AgCo5Sn2 (Pm); DFT-LDA; DOS near EF (about ±0.2 eV): 1.301 states/eV per atom; spin polarization around the Fermi energy: -55.37 %; highest spin moment of any atom: 0.969 μB